First-principles data

Within HSE06-D3(BJ)//r2SCAN+rVV10, the etch step (*Si)3SiH + Br2(g) → (*Si)3SiBr + HBr(g) (Br2 replacing H) on Si(111) with a full layer of H, one on each top Si atom (cell area 1.15 nm²) (remark: not checked against measurements) is found to have a binding energy of the reactant on the surface before reaction (negative if bound) of -0.37 eV and a minimum ΔE_rxn over the sites sampled (separated reactants → separated products) of -2.05 eV.
Within RPBE//r2SCAN+rVV10, the etch step (*O)2SiF2 + CF2(g) → (*O)SiF2-CF2-*O (CF2 inserting into the Si-O back bond) on a-SiO2 with 4.1 F atoms/nm² (initial bond lengths of one Si at the site: Si–F 1.56, 1.58 Å and Si–O 1.60, 1.61 Å, 1.61 Å bond cleaved, 1.45 nm² cell) (remark: not checked against measurements; one patch of a glass that a learned potential made; one site of one small amorphous model; the surface is metastable, as it has a lower form) is found to have an initial-state adsorption energy E_ad (negative for binding) of 0.41 eV, an energy of the product state with respect to the non-interacting reactants of -0.19 eV and a ΔE_r for the best of the sites examined (separated reactants to product) of -0.44 eV.